First-principles data

Q: What does r2SCAN give for trigonal PbPdNpO₆ (P3̄1c)?
A: The effective hole mass parallel to the ab plane is 13 mₑ and the hole mass parallel to the c-axis is 3.8 mₑ.

Q: What does r2SCAN+rVV10 give for rhombohedral Cs₃Ce₃MnS₈ (R3̄m)?
A: The plasma frequency ωp is 0.14 eV, the Fermi velocity vF (rms) is 0.14 ×10⁵ m/s, the electrical resistivity times electron MFP is 375 ×10⁻¹⁶ Ω m², the lowest Drude plasma frequency is 0.02 eV, the maximum plasma frequency is 0.18 eV and the resistivity–mean free path product along the best axis is 254 ×10⁻¹⁶ Ω m².

Q: What does r2SCAN give for orthorhombic SrBr₂·H₂O (Pnma)?
A: The electron effective mass along b is 0.31 mₑ, the electron effective mass along c is 0.34 mₑ and the electron m* (∥ a) is 0.34 mₑ.

Q: What does r2SCAN give for monoclinic Ca₃Ni₄Ga₇ (C2/m)?
A: The ε1 at 633 nm is -8.1 and the imaginary part of the dielectric function at 633 nm is 20.

Task: estimate the r2SCAN+rVV10 result for triclinic Te₁₇Se₁₂ (P1).
Answer: ΔHf 0.11 eV per atom

Q: What does r2SCAN give for LaPdAu2Zn2 (Cmmm)?
A: The imaginary dielectric function ε2 (interband only) at 0.5 eV is 92, the imaginary dielectric function ε2 (interband only) at 0.75 eV is 52, the imaginary dielectric function ε2 (interband only) at 1 eV is 26, the imaginary dielectric function ε2 (interband only) at 1.25 eV is 16, the imaginary dielectric function ε2 (interband only) at 1.5 eV is 14 and the imaginary dielectric function ε2 (interband only) at 2 eV is 7.9.

Task: estimate the r2SCAN result for orthorhombic Sc₂HfP (Cmcm).
Answer: plasma frequency ωp 2.67 eV, Fermi velocity vF (rms) 2.92 ×10⁵ m/s, electrical resistivity times electron MFP 21.0 ×10⁻¹⁶ Ω m², lowest Drude plasma frequency 1.13 eV, maximum plasma frequency 3.51 eV and resistivity–mean free path product along the best axis 11.8 ×10⁻¹⁶ Ω m²

Q: What does r2SCAN give for Y2PtZn (P21/m)?
A: The Vzz at the Zn nucleus is 6.44 ×10²¹ V/m², the EFG asymmetry parameter η at the Zn site is 0.03, the modulus of the zinc nuclear quadrupole coupling e²Qq/h is 19.0 MHz and the maximum zinc nuclear quadrupole resonance (NQR) frequency is 5.70 MHz.